Simulation summary

Compound; Case; Method; Remark; Density of states N(E) averaged over approximately E_F ± 0.4 eV [states/eV per atom]; Spin polarization near E_F [%]
Ag; Fe at a substitutional site (Fe_{Ag}), Fe doping level: 12.5%; DFT-r2SCAN; doubtful; 0.623; -54.61